DFT results

With HSE06, we obtain for O on N's site next to a vacancy of B in h-BN (P63/mmc) (at the measured lattice, charge -1, spin 1/2, about C2v symmetry, nucleus: B with 3 N at 1.44 to 1.46 Å, 3.8 Å from the atom with the most spin, mean of 2 alike) a quadrupole coupling eQVzz/h of ¹¹B of 3.68 MHz, a field-gradient asymmetry η of 0.10, a net spin on the atom (in its Voronoi cell) of 0.003 electrons, a net s spin on the atom (in its PAW sphere) of 0.001 electrons and a net p spin on the atom (in its PAW sphere) of 0.002 electrons.